First-principles data

P substituting for Si at the (011) twin boundary in C54 TiSi2, substituting for Si 2.0 Å from the boundary plane, one solute atom per 1.13 nm², with a the shortest axis and c the longest by r²SCAN (remark: not checked against measurements) => segregation energy from a substitutional site in bulk TiSi2 (negative if bound) 0.03 eV